{"compound": "HCOOH* → HCOO* + H* step on an Ru(0001) slab with 1.3 chd per nm² already adsorbed", "system": "1.59 nm² cell, chd: 1,3-cyclohexadiene", "method": "optB88-vdW//rev-vdW-DF2", "remark": "the same calculation in rev-vdW-DF2 missed its lab check on clean surfaces' barriers; the search may have missed a lower arrangement of the layer; any barrier to entering the layer is left out", "TS energy vs. gas-phase reactant [eV]": -0.65}
{"compound": "the reaction Mo(CH2CHCHCH2)3* → Mo(CH2CHCHCH2)2(CH2CHCHCH)* + H* on Mo(110) precovered with 11.4 O per nm²", "system": "1.75 nm² cell", "method": "rev-vdW-DF2", "remark": "this method missed its lab check on clean surfaces' barriers; the layer has a lower arrangement that the search missed; a lower path may have been missed; any barrier to entering the layer is left out", "TS energy vs. gas-phase reactant [eV]": -1.35}
{"compound": "the reaction O2* → 2 O* on Rh(111) precovered with 9.9 CO per nm²", "system": "1.01 nm² cell", "method": "r2SCAN+rVV10//rev-vdW-DF2", "remark": "the same calculation in rev-vdW-DF2 missed its lab check on clean surfaces' barriers; any barrier to entering the layer is left out; the slab's lower magnetic state isn't used", "TS energy vs. gas-phase reactant [eV]": -0.82}
{"compound": "the reaction Si2H6* → SiH3SiH2* + H* on Ir(211) precovered with 1.6 acac per nm²", "system": "1.82 nm² cell, acac: acetylacetonate", "method": "rev-vdW-DF2", "remark": "this method missed its lab check on clean surfaces' barriers; the layer has a lower arrangement that the search missed; the search may have missed a lower arrangement of the layer; the saddle is mainly another motion than the bond's breaking; a reactant or product has no intact minimum", "TS energy vs. gas-phase reactant [eV]": -0.48}